- 4H-silicon carbide in P6$_{3}$mc, hexagonal, Ti substituting for Si next to Ga substituting for Si, 4H polytype, charge 0, spin 1/2, on the hexagonal site of Si and the quasi-cubic site of Si, about Cs symmetry, nucleus: C with 4 Si at 1.87 to 1.89 Å, 2.99 Å from the atom with the most spin, mean of 2 alike: DD-PBE0 on HSE06 geometries (remark: probably depends on the cell's size) ¹³C Fermi contact term a 1.89 MHz, axial component b of the carbon-13 hyperfine tensor (A∥ = a + 2b) 2.94 MHz, N↑ − N↓ in the atom's Voronoi cell 0.026 electrons
- C (carbon) in Fd$\bar{3}$m, cubic, Sn–vacancy pair, charge +1, spin 1/2, about C2h symmetry, nucleus: C with 3 C at 1.51 Å and 1 Sn at 2.09 Å, with the most spin, mean of 2 alike: HSE ¹³C Fermi contact term a 75.5 MHz, axial component b of the carbon-13 hyperfine tensor (A∥ = a + 2b) 28.6 MHz, N↑ − N↓ in the atom's Voronoi cell 0.240 electrons, integrated s spin density inside the atomic PAW sphere 0.015 electrons, integrated p spin density inside the atomic PAW sphere 0.155 electrons